DFT results

With transition-state theory on rev-vdW-DF2//r2SCAN+rVV10, we obtain for the reaction MoCl5 → MoCl5* (between the inhibitors) at a full inhibitor layer of 1-octanethiol (bound by OctSH → C8H17S* + ½ H2; 6.1 per nm²), less one molecule per cell, on bare (110) face of tungsten (1.48 nm² supercell, gas pressure 10 Pa) (remark: not checked against measurements; from a constrained structure, not a true saddle; the adsorbed precursor is ionized, so this holds only at about one per cell; the inhibitors move aside, over an unknown barrier; the top may be a constrained point on the way into the layer; with estimated vibrations) an Arrhenius activation energy for reaction from the adsorbed state (400 °C) of 0.86 eV and a log10 of the first-order rate constant for reaction of the adsorbed species, in s⁻¹, at 400 °C of 5.7.
Calculations on the reaction Cu(dmap)2 → Cu(dmap)* + dmap* (Cu(dmap)2 = bis(1-dimethylamino-2-propoxo)copper) on bare Cu(111) (1.48 nm² cell, gas at 10 Pa) with transition-state theory on r2SCAN+rVV10 (remark: this method missed its lab check on sticking probabilities; a higher saddle may lie on the way; a lower, reacted state exists) yield an Arrhenius activation energy for reaction from the adsorbed state (250 °C) of 0.49 eV, a log₁₀ of the Arrhenius prefactor for the surface reaction starting from the adsorbed state, in s⁻¹, at 250 °C of 12.9, a log10 of the first-order rate constant for reaction of the adsorbed species, in s⁻¹, at 250 °C of 8.1, a log10 of the back-reaction rate constant in s⁻¹ at 250 °C of 4.4 and a log10(forward TOF / s⁻¹) at 250 °C, without the back reaction of 4.1.
With r2SCAN+rVV10, we obtain for (cyclopentadienyl)indium adsorbed on a full inhibitor layer of aniline (bound by aniline → C6H6N* + ½ H2; 4.5 per nm²) on clean TiN(100) (1.78 nm² periodic slab model) (remark: its electronic state is in doubt) a minimum molecule–inhibitor H–H distance of 2.34 Å, a precursor In height relative to the top of the undisturbed layer (highest heavy atom) of 5.1 Å and a net charge of the adsorbed molecule by Bader charge analysis of 0.01 e.
Calculations on MoCl5 adsorbed on a full inhibitor layer of butanethiol (bound by BuSH + OH* → C4H9S* + H2O; 3.3 per nm²), less one molecule per cell, on amorphous HfO2 with 6.7 OH per nm² (1.19 nm² cell) with optB88-vdW//r2SCAN+rVV10 (remark: not checked against measurements; includes a rearrangement of the surface; one patch of a glass that a learned potential made) yield a molecular adsorption energy, E(surface + molecule) − E(surface) − E(molecule) of -1.74 eV.
With rev-vdW-DF2//r2SCAN+rVV10, we obtain for bis(N,N'-diisopropylacetamidinato)cobalt adsorbed on a full inhibitor layer of (dimethylamino)trimethylsilane (bound by SiMe3(NMe2) + H* → SiC3H9* + C2H7N; 2.8 per nm²), less one molecule per cell, on OH-terminated amorphous SiO₂ (4.1 OH nm⁻²) (1.45 nm² periodic slab model) (remark: not checked against measurements; one patch of a glass that a learned potential made; the slab has a lower form) a molecular adsorption energy, E(surface + molecule) − E(surface) − E(molecule) of -0.75 eV.
Calculations on the reaction Ru(acac)3 → Ru(acac)2* + acac* (Ru(acac)3 = tris(acetylacetonato)ruthenium) on bare (0001) face of ruthenium (1.57 nm² periodic slab model) with optB88-vdW//r2SCAN+rVV10 (remark: r2SCAN+rVV10 missed its lab check on barriers; a higher saddle may lie on the way; crowded by its periodic images; the adsorbed molecule has a nearly broken bond) yield a transition-state energy relative to the adsorbed state of 1.01 eV.
Calculations on the reaction Mo(CO)6 → Mo(CO)5* + CO* at a full inhibitor layer of butyltrihydroxysilane (bound by Si(nBu)(OH)3 → SiC4H11O3* + ½ H2; 5.2 per nm²) on bare (110) face of molybdenum (1.54 nm² supercell, gas pressure 10 Pa) with transition-state theory on optB88-vdW//r2SCAN+rVV10 (remark: not checked against measurements; an inhibitor lifts off the surface, over an unknown barrier; from a constrained structure, not a true saddle; includes a rearrangement of the surface; other bonds change too; the inhibitors move aside, over an unknown barrier; the reference layer relaxed to a lower form; with estimated vibrations) yield a log10 of the first-order rate constant for reaction of the adsorbed species, in s⁻¹, at 250 °C of -58.3.
Calculations on the reaction [C6H6N]* + Ru(tmm)(CO)3 → [C6H6N]Ru(tmm)(CO)2* + CO (Ru(tmm)(CO)3 = tricarbonyl(trimethylenemethane)ruthenium) at a full inhibitor layer of aniline (bound by aniline → C6H6N* + H*; 2.7 per nm²), less one molecule per cell, on bare noncrystalline Al₂O₃ (1.11 nm² supercell, gas pressure 10 Pa) with transition-state theory on optB88-vdW//r2SCAN+rVV10 (remark: not checked against measurements; from a constrained structure, not a true saddle; one patch of a glass that a learned potential made; with estimated vibrations) yield a log10 of the first-order rate constant for reaction of the adsorbed species, in s⁻¹, at 250 °C of -11.0.